First-principles data

Calculations on CoCp2 adsorbed on bare β-Ga2O3(010) (molecular adsorbate, areal density 0.73 nm⁻²) with r2SCAN+rVV10 (remark: the surface is metastable, as it has a lower form; at best metastable, as a reacted form is lower in r2SCAN+rVV10) yield a slab deformation energy of 0.55 eV, a ΔE_def of the adsorbate of 0.37 eV, an interaction energy of adsorbate and substrate frozen in their adsorbed geometries of -2.48 eV and a nonlocal vdW term of the adsorption energy of -0.48 eV.
With r2SCAN+rVV10, we obtain for InMe3 adsorbed on fluorinated anatase TiO2(001), with 4.7 terminal F per nm² (molecular adsorbate, areal density 0.78 nm⁻²) (remark: the real surface's reconstruction is left out; a bond of the surface opens) a slab deformation energy of 1.57 eV, a ΔE_def of the adsorbate of 1.75 eV, an interaction energy of adsorbate and substrate frozen in their adsorbed geometries of -4.51 eV and a nonlocal vdW term of the adsorption energy of -0.39 eV.
Calculations on EtOH adsorbed on GaAs(100)-(2×2), ending in As dimers with one H each (molecular adsorbate, areal density 0.78 nm⁻²) with r2SCAN+rVV10 yield a slab deformation energy of 0.01 eV, a ΔE_def of the adsorbate of 0.01 eV, an interaction energy of adsorbate and substrate frozen in their adsorbed geometries of -0.49 eV and a nonlocal vdW term of the adsorption energy of -0.21 eV.
Calculations on ClF3 adsorbed on the clean Pt(111) surface (molecular adsorbate, areal density 0.94 nm⁻²) with r2SCAN+rVV10 (remark: at best metastable, as a reacted form is lower in r2SCAN+rVV10) yield a slab deformation energy of 0.00 eV, a ΔE_def of the adsorbate of 0.01 eV, an interaction energy of adsorbate and substrate frozen in their adsorbed geometries of -0.46 eV, a nonlocal vdW term of the adsorption energy of -0.29 eV, a change in zero-point energy upon adsorption of -0.01 eV and a highest normal-mode wavenumber of the adsorbate in the harmonic approximation of 640 1/cm.
Calculations on CoCp2 adsorbed on bare InP(110) (molecular adsorbate, areal density 0.68 nm⁻²) with r2SCAN+rVV10 yield a slab deformation energy of 0.12 eV, a ΔE_def of the adsorbate of 0.14 eV, an interaction energy of adsorbate and substrate frozen in their adsorbed geometries of -1.33 eV and a nonlocal vdW term of the adsorption energy of -0.42 eV.
Calculations on aniline adsorbed on fluorinated bixbyite Y2O3(111), with 9.3 F per nm² (coverage 0.52 per nm², intact) with r2SCAN+rVV10 (remark: one of several forms of this termination) yield a slab deformation energy of 0.14 eV, a ΔE_def of the adsorbate of 0.03 eV, an interaction energy of adsorbate and substrate frozen in their adsorbed geometries of -1.30 eV and a nonlocal vdW term of the adsorption energy of -0.39 eV.
With r2SCAN+rVV10, we obtain for CF4 adsorbed on the clean Pd(111) surface (molecular adsorbate, areal density 0.95 nm⁻²) a slab deformation energy of 0.00 eV, a ΔE_def of the adsorbate of 0.00 eV, an interaction energy of adsorbate and substrate frozen in their adsorbed geometries of -0.28 eV, a nonlocal vdW term of the adsorption energy of -0.20 eV, a change in zero-point energy upon adsorption of 0.01 eV and a highest normal-mode wavenumber of the adsorbate in the harmonic approximation of 1242 1/cm.
With r2SCAN+rVV10, we obtain for ZrCl4 on the pristine SrO-terminated (001) surface of tetragonal SrTiO3 (molecular adsorbate, areal density 0.83 nm⁻²) (remark: the real surface's reconstruction is left out; a bond of the surface opens) a slab deformation energy of 1.61 eV, a ΔE_def of the adsorbate of 2.54 eV, an interaction energy of adsorbate and substrate frozen in their adsorbed geometries of -8.74 eV, a nonlocal vdW term of the adsorption energy of -0.41 eV, a change in zero-point energy upon adsorption of 0.03 eV and a highest normal-mode wavenumber of the adsorbate in the harmonic approximation of 768 1/cm.
With r2SCAN+rVV10, we obtain for atomic N on NH2-functionalized α-cristobalite SiO2(101) (4.9 NH2/nm²) (surface concentration 0.61E14 cm-2) (remark: the surface is metastable, as it has a lower form; at best metastable, as a reacted form is lower in r2SCAN+rVV10) a slab deformation energy of 0.50 eV, an interaction energy of adsorbate and substrate frozen in their adsorbed geometries of -0.82 eV, a nonlocal vdW term of the adsorption energy of -0.09 eV, a change in zero-point energy upon adsorption of 0.07 eV and a highest normal-mode wavenumber of the adsorbate in the harmonic approximation of 948 1/cm.
Calculations on CF3 adsorbed on amorphous Al2O3 with 7.2 OH per nm² (coverage 0.90 per nm², intact) with r2SCAN+rVV10 (remark: one small patch, and a learned potential made the glass; the surface is metastable, as it has a lower form) yield a slab deformation energy of 0.01 eV, a ΔE_def of the adsorbate of 0.01 eV, an interaction energy of adsorbate and substrate frozen in their adsorbed geometries of -0.45 eV, a nonlocal vdW term of the adsorption energy of -0.21 eV, a change in zero-point energy upon adsorption of 0.02 eV and a highest normal-mode wavenumber of the adsorbate in the harmonic approximation of 1204 1/cm.
Calculations on GaMe3 adsorbed on fluorinated MgO(111), with 13.1 bridging F per nm² (coverage 1.09 per nm², intact) with r2SCAN+rVV10 yield a slab deformation energy of 0.01 eV, a ΔE_def of the adsorbate of 0.02 eV, an interaction energy of adsorbate and substrate frozen in their adsorbed geometries of -0.45 eV and a nonlocal vdW term of the adsorption energy of -0.28 eV.
Calculations on Zr(NMe2)4 adsorbed on amorphous HfO2 with 6.7 F per nm² (coverage 0.84 per nm², intact) with r2SCAN+rVV10 (remark: one small patch, and a learned potential made the glass; the surface is metastable, as it has a lower form) yield a slab deformation energy of 0.63 eV, a ΔE_def of the adsorbate of 1.09 eV, an interaction energy of adsorbate and substrate frozen in their adsorbed geometries of -4.69 eV and a nonlocal vdW term of the adsorption energy of -1.02 eV.
Calculations on SiH3(NMe2) adsorbed on bare monoclinic ZrO2(001) (molecular adsorbate, areal density 0.93 nm⁻²) with r2SCAN+rVV10 (remark: the surface is metastable, as it has a lower form; at best metastable, as a reacted form is lower in r2SCAN+rVV10) yield a slab deformation energy of 2.60 eV, a ΔE_def of the adsorbate of 3.88 eV, an interaction energy of adsorbate and substrate frozen in their adsorbed geometries of -8.62 eV and a nonlocal vdW term of the adsorption energy of -0.54 eV.
With r2SCAN+rVV10, we obtain for the β-Si3N4(10-10) surface bearing 4.5 NH2 and 4.5 NH per nm², with adsorbed HBr (molecular adsorbate, areal density 0.76 nm⁻²) (remark: at best metastable, as a reacted form is lower in r2SCAN+rVV10) a slab deformation energy of 0.03 eV, a ΔE_def of the adsorbate of 0.00 eV, an interaction energy of adsorbate and substrate frozen in their adsorbed geometries of -0.30 eV, a nonlocal vdW term of the adsorption energy of -0.16 eV, a change in zero-point energy upon adsorption of 0.04 eV and a highest normal-mode wavenumber of the adsorbate in the harmonic approximation of 2569 1/cm.
With r2SCAN+rVV10, we obtain for adsorbed H2 on 4H-SiC(0001):H with every surface Si site bearing one H (molecular adsorbate, areal density 1.02 nm⁻²) a slab deformation energy of 0.00 eV, a ΔE_def of the adsorbate of 0.00 eV, an interaction energy of adsorbate and substrate frozen in their adsorbed geometries of -0.02 eV, a nonlocal vdW term of the adsorption energy of -0.02 eV, a change in zero-point energy upon adsorption of 0.02 eV and a highest normal-mode wavenumber of the adsorbate in the harmonic approximation of 4414 1/cm.
Calculations on SiMe3(NHSiMe3) adsorbed on bare rutile SnO2(110) (molecular adsorbate, areal density 0.78 nm⁻²) with r2SCAN+rVV10 (remark: at best metastable, as a reacted form is lower in r2SCAN+rVV10) yield a slab deformation energy of 0.47 eV, a ΔE_def of the adsorbate of 0.92 eV, an interaction energy of adsorbate and substrate frozen in their adsorbed geometries of -3.64 eV and a nonlocal vdW term of the adsorption energy of -0.85 eV.
Calculations on HCOOH on the clean wurtzite ZnO(10-10) surface (molecular adsorbate, areal density 0.75 nm⁻²) with r2SCAN+rVV10 (remark: at best metastable, as a reacted form is lower in r2SCAN+rVV10) yield a slab deformation energy of 1.12 eV, a ΔE_def of the adsorbate of 1.63 eV, an interaction energy of adsorbate and substrate frozen in their adsorbed geometries of -3.87 eV, a nonlocal vdW term of the adsorption energy of -0.25 eV, a change in zero-point energy upon adsorption of 0.07 eV and a highest normal-mode wavenumber of the adsorbate in the harmonic approximation of 3517 1/cm.
Calculations on HBr adsorbed on AlN(0001), with three F for every four top Al atoms (coverage 1.00 per nm², intact) with r2SCAN+rVV10 (remark: the slab has an unscreened polarization field; at best metastable, as a reacted form is lower in r2SCAN+rVV10; a bond of the surface opens) yield a slab deformation energy of 0.72 eV, a ΔE_def of the adsorbate of 0.08 eV, an interaction energy of adsorbate and substrate frozen in their adsorbed geometries of -1.93 eV, a nonlocal vdW term of the adsorption energy of -0.17 eV, a change in zero-point energy upon adsorption of 0.05 eV and a highest normal-mode wavenumber of the adsorbate in the harmonic approximation of 1791 1/cm.
With r2SCAN+rVV10, we obtain for NiCp2 adsorbed on bare RuAl(110) (molecular adsorbate, areal density 1.00 nm⁻²) (remark: partly dissociated, with a bond stretched by over 18%) a slab deformation energy of 0.48 eV, a ΔE_def of the adsorbate of 5.06 eV and an interaction energy of adsorbate and substrate frozen in their adsorbed geometries of -9.00 eV.